Computed values

Task: estimate the ωB97M-V/SMD//B3LYP-D4 result for neutral In–P bond hydrolysis in In(OH)2(H2O)–PH2 (InP cluster model) in water (hydrolysis in pure water, 4 additional explicit water molecules) (remark: this method missed its lab check; in ωB97M-V/SMD it lies below a neighboring minimum, so is no barrier from that side; includes the metal's uptake of water; the metal may hold too few waters).
Answer: Gibbs energy of the second transition state relative to the separated reactants (In-P breaks, 25 °C) 24.2 kJ/mol

Task: estimate the r2SCAN result for La on the Ca site in fluorite calcium fluoride (total magnetization (μB): 1 for q = 0, 0 for q = -1, metastable minimum for q = 0).
Answer: mass-weighted displacement ΔQ between the charge states (0/-1) 2.08 amu^½ Å and largest displacement of an atom between the charge states (0/-1) 0.19 Å

Q: What does ωB97X-D3(BJ) give for the post-reaction complex for the gas-phase ligand metathesis RuOF4 + TiCl4 → RuOClF3 + TiCl3F (spin-zero state)?
A: The entropy at 298 K and 1 bar relative to the separated reactants is -162.0 J/(mol K), the Ru-Cl distance (additional bond between the two reactants) is 2.39 Å, the Ru-Cl Mayer bond order (additional bond between the two reactants) is 0.76, the F-Ti distance (additional bond between the two reactants) is 1.98 Å, the F-Ti Mayer bond order (additional bond between the two reactants) is 0.43 and the O-Cl distance (additional bond between the two reactants) is 3.85 Å.

Q: What does r2SCAN on HSE06 geometries give for Bi on Ti's site in anatase TiO2 (space group I41/amd) (charge 0, spin 1/2, about D2d symmetry, nucleus: O with 3 Ti at 1.88 to 2.04 Å, 4.35 Å from the atom with the most spin, mean of 4 alike) (remark: this charge is never the stable one; in a test radical the isotropic part was over 25% off the all-electron value)?
A: The isotropic ¹⁷O hyperfine coupling a is -5.98 MHz and the axial ¹⁷O hyperfine coupling b (A∥ = a + 2b) is -2.55 MHz.

Task: estimate the RPBE//rev-vdW-DF2 result for the reaction SiH3N(CH3)2* → SiH2N(CH3)2* + H* on Si-terminated C54-TiSi2(111) precovered with 3.9 (Cp) per nm² (slab cell with a surface area of 1.82 nm²) (remark: it may split as it lands; the layer has a lower arrangement that the search missed; getting through the layer probably has a higher barrier; the reactant is unbound in this method, so this means little).
Answer: activation barrier from the adsorbed reactant 1.61 eV

Task: estimate the r2SCAN result for an In atom (bonded to 5 O; 3.96 Å from the defect) at an O vacancy holding two H (charge 0; as two H on metals; the missing O was bonded to 1 In, 1 Ga and 1 Zn; nearest metals Ga at 1.7 Å, Zn at 2.0 Å, In at 2.6 Å, Zn at 3.0 Å and In at 3.6 Å) in low-density amorphous InGaZnO4 (5.24 g/cm³) (remark: not checked against measurements; a learned potential made the glass; includes a lasting rearrangement of the glass; with the core hole its sign may differ).
Answer: initial-state In 1s binding-energy shift (relative to its element's mean in the defect-free film) -0.32 eV and initial-state In 1s binding-energy shift (relative to the same atom without the defect) 0.01 eV

Task: estimate the PBEsol ΔSCF on r2SCAN+rVV10 geometries result for a surface Ru atom (bonded to H, 6 Al and 4 Ru, and to C and Ru of the adsorbate; 0.2 Å above the adsorbate-free surface's top heavy atom) beside intact adsorbed (2,4-dimethylpentadienyl)(ethylcyclopentadienyl)ruthenium on clean RuAl(110) surface (adsorption density 1.00 nm⁻²) (remark: its lab check passed, but had no case like this; partly dissociated, with a bond stretched by over 18%).
Answer: core-level Ru 3d5/2 binding-energy shift (relative to the substrate's own line) 0.45 eV

Q: What does HSE06-D3(BJ)//r2SCAN+rVV10 give for the reaction PH2C(CH3)3(g) → PHC(CH3)3* + H* (dissociative adsorption) at neighbouring atoms of two dimers in one row (bare Si and bare Si) on adsorbate-free Si(001)-(2×1) (in-plane supercell area 2.36 nm²) (remark: r2SCAN+rVV10 missed its lab check on barriers; the path was followed in a higher electronic state)?
A: The activation barrier (from the adsorbed state) is 0.80 eV.

Q: What does rev-vdW-DF2 give for the band of the bend of CH bonded to two C and Hf (the 5th highest in wavenumber of 6 such; 4 modes per cell) at the reacting site after the step O-H* + HfCp2Cl2 → O-Hf(C5H5)2Cl* + HCl on hydroxylated (-111)-oriented monoclinic HfO2 surface with 2.3 × 10¹⁴ terminal and 2.3 × 10¹⁴ bridging OH per cm² (1.3 nm² per periodic cell) (remark: such values missed their lab check in r2SCAN+rVV10; the product may have lower forms)?
A: The harmonic wavenumber (intensity-weighted mean) is 911 cm-1.

Q: What does r2SCAN give for a Ga atom (bonded to 4 O; 3.08 Å from the defect) at an O vacancy holding two H (charge 0; as two H on metals; the missing O was bonded to 2 Ga and 2 Zn; nearest metals Zn at 1.9 Å, Ga at 2.0 Å, Ga at 2.1 Å, Zn at 2.4 Å and Zn at 3.4 Å) in a-In–Ga–Zn–O with cation ratio In:Ga:Zn = 1:3:2 (remark: not checked against measurements; a learned potential made the glass; with the core hole its sign may differ)?
A: The initial-state Ga 1s binding-energy shift (relative to its element's mean in the defect-free film) is 0.17 eV and the initial-state Ga 1s binding-energy shift (relative to the same atom without the defect) is 0.07 eV.

Q: What does r2SCAN+rVV10 give for polar orthorhombic HfO2 (space group 29) with cation-site Ba at 6.25% and compensating O vacancies on 3.12% of the O sublattice (Hf30Ba2O62 SQS supercell, one configuration, matched to the polar phase's (111) plane at +2% biaxial strain, own lowest-energy orientation) (remark: not checked against measurements)?
A: The shortest edge of the pseudocubic cell is 5.060 Å, the middle edge of the pseudocubic cell is 5.141 Å and the longest edge of the pseudocubic cell is 5.280 Å.

Task: estimate the r2SCAN result for a complex of C on the O site and Be on the Ga site in β-gallia (charge +1, at a 4-fold site of Ga, 4-fold site of Ga and a 3-fold site of O, C1 symmetry, local vibrational mode: the 3rd highest of 3, shared by the defect's Be and C) (remark: its lab check passed, but had no case like this).
Answer: harmonic wavenumber 1011 cm-1, harmonic wavenumber (¹³C in place of ¹²C at the defect's C) 1003 cm-1 and harmonic wavenumber (¹⁸O in place of ¹⁶O at an O 1.55 Å from the defect's Be) 1004 cm-1

Task: estimate the r2SCAN result for an O atom (neighbours In at 2.03 Å (which has 6 O), In at 2.07 Å (5 O), In at 2.15 Å (6 O); 2.72 Å from the defect) at an O vacancy holding one H (charge +1; as H on metal; the missing O was bonded to 2 In and 2 Ga; nearest metals Ga at 1.8 Å, Ga at 2.6 Å, In at 2.7 Å, Ga at 3.5 Å and Ga at 3.5 Å) in amorphous In-Ga oxide (In:Ga = 2:1) (remark: such values missed their lab check; a learned potential made the glass; includes a lasting rearrangement of the glass).
Answer: quadrupole coupling C_Q of ¹⁷O 5.80 MHz and field-gradient asymmetry η 0.42

Task: estimate the LDA on PBEsol geometries result for randomly located silicon vacancy defects (V_Si) in cubic trivanadium silicide (space group No. 223) (25% Si-site defects, equivalent to 6.2 in every 100 lattice sites, spins initialized ferromagnetically) (remark: many defects may have changed form on relaxing).
Answer: mean size of an atom's magnetic moment 0.00 μB and largest size of an atom's magnetic moment 0.00 μB

Task: estimate the r2SCAN result for an excess helium atom in a-Ta2N (in one simulation cell, at the highest saddle point of the most favorable long-range diffusion path, 1.82, 2.05 and 2.19 Å from neighboring Ta atoms, excluding zero-point energy) (remark: not checked against measurements; one hop may have a higher saddle; for H in metallic glasses such barriers are mostly above the measured ones; a learned potential made the glass).
Answer: activation energy of permeation (per atom, from He gas) 4.02 eV

Q: What does r2SCAN on HSE06 geometries give for Co on the Zr site in monoclinic zirconium oxide (charge -1, spin 2, about C1 symmetry, nucleus: Zr with 7 O at 2.05 to 2.29 Å, 3.82 Å from the atom with the most spin) (remark: hardly checked against measurements for such a metal; the isotropic part is numerically unsure by about 3 MHz; the isotropic part lacks core polarization; in a test radical the isotropic part was over 25% off the all-electron value)?
A: The isotropic ⁹¹Zr hyperfine coupling a is -5.16 MHz.

Q: What does RPBE//rev-vdW-DF2 give for the reaction Ir(EtCp)(chd)* → Ir(chd)* + (EtCp)* on Ir(211) precovered with 7.7 NH per nm² (1.82 nm² cell, chd: 1,3-cyclohexadiene)?
A: The energy of the transition state relative to the gas-phase reactant is 2.45 eV.

Q: What does r2SCAN+rVV10 give for the etch step (*Ge)GeH(OH)2 + HF(g) → *GeH + GeHF(OH)2(g) (HF breaking the last Ge-Ge back bond) on Ge(111) with a single hydrogen atom chemisorbed on each first-layer germanium atom (A_cell = 1.25 nm²)?
A: The length of the new Ge-H bond in the product is 1.54 Å.

Q: What does binary-encounter-Bethe (BEB) theory on Hartree-Fock orbitals with an ωB97M-V threshold give for gaseous AsH2(NHMe) (name: (methylamino)arsine) (remark: not checked against measurements)?
A: The total electron-impact ionization cross section at 10 eV is 0.130 Å².

Q: What does BEEF-vdW on rescaled rev-vdW-DF2 geometries give for one substitutional tin atom on the molybdenum sublattice 0.1 Å beneath the Mo/Si-terminated (110) facet of tetragonal-phase MoSi2 (Sn displaced from the lattice site after relaxation) (remark: the same calculation in rev-vdW-DF2 missed its lab check on pure metals)?
A: The substitution energy (Sn taken from solid α-Sn, Mo returned to solid Mo) is 1.42 eV and the segregation energy (from the like site 4.6 Å deep, negative if this site is favored) is -4.33 eV.

Task: estimate the r2SCAN+rVV10 result for a short-circuited RhAl/PbZr0.5Ti0.5O3/RhAl (001) heterostructure with Rh-terminated RhAl and with PbZr0.5Ti0.5O3 in the tetragonal P4mm phase (16 cation planes thick, ending in (Zr,Ti)O2 below and PbO above, ordered alloy, CsCl-type RhAl strained to fit the film, abrupt single-domain model) (remark: not checked against measurements; the electrode is strained by up to 5.2%; a band edge is near the Fermi level in r2SCAN+rVV10, so carriers may spill into the film).
Answer: difference between the polarities in the two interfaces' mean electron barrier (polarized up minus down) 0.51 eV

Q: What does r2SCAN give for an In atom (bonded to 5 O; 2.61 Å from the defect) at interstitial H (charge +1; as a hydroxyl; nearest metals In at 2.6 Å, In at 2.6 Å, In at 2.6 Å, In at 2.7 Å and In at 2.8 Å) in amorphous-phase In2O3 (remark: such values missed their lab check, which had only other elements; a learned potential made the glass)?
A: The quadrupole coupling C_Q of ¹¹⁵In is -145 MHz and the field-gradient asymmetry η is 0.40.

Q: What does HSE06 give for Pt on the Si site in zinc-blende Si0.5Ge0.5 (an ordered alloy, charge +1, spin 1/2, about C3v symmetry, nucleus: Si with 4 Ge at 2.40 Å, 7.92 Å from the atom with the most spin, mean of 3 alike) (remark: sensitive to the k-mesh)?
A: The net spin on the atom (in its Voronoi cell) is 0.009 electrons and the net p spin on the atom (in its PAW sphere) is 0.004 electrons.

Q: What does r2SCAN+rVV10 on rescaled rev-vdW-DF2 geometries give for Ir in place of one Mo atom 3.0 Å below the Mo(100) surface (remark: the same calculation in rev-vdW-DF2 missed its lab check on pure metals)?
A: The substitution energy (Ir taken from solid Ir, Mo returned to solid Mo) is 0.37 eV and the segregation energy (from the like site 4.6 Å deep, negative if this site is favored) is 0.33 eV.